Calculations on SrMgAgSn2 intermetallic in I-4m2 (-1.5% [001] uniaxial strain) with OFR2 yield an electronic density of states near the Fermi level (within about 0.2 eV) of 0.222 states/eV per atom, an E_strained − E_unstrained of 1.783 meV/atom and a uniaxial stress (tension positive) of -1.257 GPa.